[DFT (PBEsol)] tetragonal lanthanum gallium germanide (LaGa2Ge2) (space group I4/mmm, tetragonal): formation energy = -0.45 eV/atom